First-principles data

HfTaSi2C4 [P3m1]; r2SCAN meta-GGA; DOS near E_F (about ±0.2 eV) 0.253 states/eV per atom
cubic Ca2AuBi [Fm-3m], -1.5% equibiaxial strain in (001); SOGGA (remark: without LO-TO splitting); highest-frequency Γ mode without LO–TO splitting 187 cm⁻¹